Formula  Symmetry  measured  Theory  Remark  Result
CsSrAs  P4/nmm  -  PBEsol  doubtful: two programs disagree under PBEsol  directionally averaged lattice thermal conductivity κL at 300 K 0.975 W/m-K; phonon thermal conductivity κph in the plane normal to c at 300 K 1.170 W/m-K; c-axis κ_lat at 300 K 0.585 W/m-K; average κL at 300 K (isotopically pure) 0.976 W/m-K
indium antimonide  -  thermal conductivity = 0.166 W/(cm K), or 16.6 W/(m K) (298 K)  PET-OMat-S (machine-learned potential)  -  directionally averaged lattice thermal conductivity κL at 300 K 10.77 W/m-K; average κL at 300 K (isotopically pure) 10.82 W/m-K